Simulation summary

crystal, space group, system, theory, remark, result
CdHgZnTe3, Cm, -, r²SCAN, without LO-TO splitting, highest zone-center phonon 172 cm-1
ZnGa2ZrN4, I-4, -, GGA-PBEsol, -, formation energy -0.70 eV/atom
LiAu, P4/nmm, 2 + 2 superlattice, r²SCAN, -, volume 16.0 Å³/atom
Pt3Au2, P-3m1, -, r²SCAN, -, lattice constant a 2.794 Å; lattice constant c 11.93 Å; density 20.15 g/cm³; mean distance to the nearest neighbour 2.794 Å
Al4NPAs2, P-42m, -, PET-MAD-S 1.6 (machine-learned potential), -, elastic constant C44 73.44 GPa; Poisson's ratio (Hill average) 0.250; Vickers hardness (empirical estimate) 8.644 GPa; longitudinal speed of sound in a polycrystal 7.093 km/s; transverse speed of sound in a polycrystal 4.097 km/s; elastic Debye temperature 512.7 K
CsNaLiF3, I4mm, -, r²SCAN, -, volume 15.3 Å³/atom
ordered Sn0.4Ge0.6, Imm2, -, GGA-PBEsol, -, bulk modulus 54 GPa
Ge2SiC, P-4m2, "ε = +2.25% along [110], all other strain components zero", GFN1-xTB (tight binding), -, "density of states within about 0.2 eV of the Fermi level 0.090 states/eV per atom; energy relative to the unstrained cell 3.950 meV/atom; uniaxial stress, positive in tension 3.145 GPa"
RbCd4P2As, R-3m, ε_biax = +0.5% in the (0001) plane, r²SCAN, -, strain normal to the (0001) plane -0.358 %
Sn5Ge2Si3, Imm2, -2.4% biaxial strain in the (100) plane, MACE-MPA-0 (machine-learned potential), -, volume 27.3 Å³/atom
LaScP2, P4/mmm, -, PET-MAD-S 1.6 (machine-learned potential), -, shear modulus (Hill average) 51.90 GPa; Young's modulus (Hill average) 127.0 GPa; elastic constant C11 138.8 GPa; elastic constant C12 65.95 GPa; elastic constant C13 23.46 GPa; elastic constant C33 184.5 GPa
TaMoZnPt, Pmmm, -, MS-PBEl, -, volume 15.3 Å³/atom
V2AgPd5, I4/mmm, on the lattice of V2NiPd5, GGA-PBEsol, -, magnetic moment 0.42 μB/atom
GaAl5, P-3m1, -, GGA-PBEsol, -, volume 16.3 Å³/atom
NbSi4C2Ge3, Imm2, -, r²SCAN, -, formation energy 0.21 eV/atom
CdZnGeO4, Pmc21, -, r2SCAN0, -, theoretical band gap 2.60 eV